Al_Zr near the a-ZrO2/a-Al2O3 interface, distance to interface 1 = 2.7 Å, in a-ZrO2, O coordination number 8 by HISS (remark: one site in one model; a metastable level in HSE06; not converged with the cell's size; the same calculation in HSE06 missed its lab check) → 0/-1 CTL referenced to the VBM of amorphous ZrO2 1.66 eV
near-interfacial V_O in an amorphous ZrO2/SiO2 bilayer, both layers amorphous, distance to interface 2 = 5.7 Å, in a-ZrO2, Zr coordination number 3 by TASK (remark: one site in one model; a lower structure may be missing; the same calculation in HSE06 missed its lab check) → +2/+1 CTL referenced to the VBM of amorphous ZrO2 3.07 eV